DFT results

Calculations on Ba2Nb2O7 (space group C2/m, #12) (uniaxial [010] strain of -1.5%) with mBEEF yield a calculated electronic band gap of 5.0 eV.

With HSE12, we obtain for Cd3Pt4In (space group I4/mmm, #139) a calculated electronic band gap of 0.0 eV.

With HISS, we obtain for ordered Ga0.75Al0.25Sb0.5P0.5 (space group Cmm2, #35) a calculated direct band gap of 1.240 eV.

Calculations on Sc2RuNi (space group P4/mmm, #123) with BEEF-vdW yield a volume of 16 Å^3/atom.

Calculations on L21 TiCo2Al (uniaxial [110] strain of +1%) with EAM (force field) yield a lowest q = 0 optical phonon frequency ν_opt (minus sign if imaginary) of 169.6 cm^-1.

Calculations on Zn4Pb2Se4TeS (space group Cm) (on the lattice of Zn4Hg2Se4TeS) with r2SCANh yield a calculated direct band gap of 1.311 eV.

With MACE-MPA-0+D3(BJ) (machine-learned potential), we obtain for AgInSnSe4 (space group I-4, #82) an enthalpy of formation of -0.4 eV/atom.

With MACE-MPA-0 (machine-learned potential), we obtain for Ti2Au2C (space group R-3m) an incompressibility of 121 GPa.

Calculations on Ta4Nb3 (space group P6/mmm) (-3.6% biaxial strain in the (0001) plane) with MACE-MPA-0 (machine-learned potential) yield an E(ε) − E(0) of 64.20 meV/atom and an avg. in-plane stress (+ = tension) of -16.59 GPa.

Calculations on Ga2AlN2As (space group P3m1, #156) (at 4 gigapascals) with PET-MAD-S 1.6 (machine-learned potential) (remark: without LO-TO splitting) yield a top zone-centre optical mode of 734 cm^-1.

With SCAN, we obtain for Sn2PbSi5 (space group Cmm2, #35) a mean density of states in a window of roughly ±0.2 eV centred on E_F of 0.040 states/eV per atom.

With LDA, we obtain for ordered AgGaS0.5Se1.5 (space group R3m, #160) (in the unit cell of In2Ga2SSe3) a calculated electronic band gap of 0.0 eV.

Calculations on Ba3Lu4O9 (space group R3, #146) (under biaxial strain of +2.4% in the (10-10) plane) with PBEsol (remark: without LO-TO splitting) yield a top zone-centre optical mode of 642 cm^-1.

With LDA, we obtain for SrAgTeCl (space group P4/nmm, #129) a hole eff. mass (directional harmonic avg.) of 0.447 m₀.

With HSE06, we obtain for GeSi5C6 (space group Pmm2, #25) a calculated electronic band gap of 2.2 eV.

Calculations on ScCd3AlO6 (space group R3m, #160) with evGW@r2SCAN yield a calculated direct band gap of 2.444 eV.

With SevenNet-l3i5+D3(BJ) (machine-learned potential), we obtain for Al7P5As2 (space group R3m) a G_H of 38.24 GPa, a Young's modulus E in the Hill approximation of 100.5 GPa, a stiffness matrix element C11 of 151.7 GPa, a stiffness matrix element C12 of 65.01 GPa, a stiffness matrix element C13 of 52.85 GPa and a stiffness matrix element C33 of 162.8 GPa.

With PBEsol, we obtain for Bi2O2S (space group C2/c) an ε_s of 70.

With r2SCAN, we obtain for CaMg2Sb2O8 (space group P-3, #147) a calculated direct band gap of 3.021 eV.

With r2SCAN, we obtain for SbGaSO6 (space group P312, #149) a ρ_calc of 5.404 g/cm^3, a mean NN distance of 1.785 Å, a unit-cell edge length a of 4.859 Å, a cell length c of 4.803 Å and a ⟨d⟩ from the Sb site to its 6 NNs of 2.318 Å.

Calculations on Pt3Zn (space group I4/mmm) (on the lattice of Ir3Zn) with HISS+SOC yield a mean density of states in a window of roughly ±0.2 eV centred on E_F of 0.620 states/eV per atom and an average band velocity magnitude at E_F of 3.380 10⁵ m/s.

Calculations on LaGeN2F (space group Cmcm) (-1.6% uniaxial strain along [100]) with r2SCAN (remark: without LO-TO splitting) yield a top zone-centre optical mode of 980 cm^-1.

Calculations on YSAt (space group P21/m) with r2SCAN yield a hole eff. mass (directional harmonic avg.) of 0.548 m₀.

With RPA@r2SCAN, we obtain for Nb3CON (space group Imm2) an enthalpy of formation of -1.2 eV/atom.